First-principles data

Formula  Symmetry  Functional  Result
β-oxygen  -  LDA  highest spin moment of any atom 1.000 Bohr magnetons; total energy with respect to the C2/m structure 11.12 meV atom⁻¹
Co₂Pt₅Ru₃Si₅  R3m  r2SCAN  mean atomic volume 15.4 Å³ per atom
ZnAlPSe  R3m  r2SCAN  electron band mass 0.36 m0
Pt₄Ag₃  I4/mmm  PBEsol  theoretical energy band gap 0.00 eV